## orthorhombic CdBeO$_{2}$ (Pmc2$_{1}$, No. 26)
RPA@r2SCAN results
formation energy: -2.02 eV/atom